DFT results

PBE run on MgPt7Ag (P312) finished: volume = 15.8 Å³ per atom